- orthorhombic Pb3Se4 in Pbam: DFT-HSE06 calculated band gap 0.00 eV
- Ba3PtO4 in I4/mmm, +1% biaxial strain in the (001) plane, other dimensions held: BEEF-vdW calculated direct gap Eg,dir 2.101 eV
- orthorhombic Y2Ni2Al in Immm: DFT-r2SCAN cell volume per atom 18.7 A^3/atom
- Ta3Mn in Cmmm, on the lattice of W3Mn: DFT-r2SCAN density of states within about 0.2 eV of the Fermi energy 0.771 states/eV per atom, ⟨vF⟩ 4.757 10⁵ m/s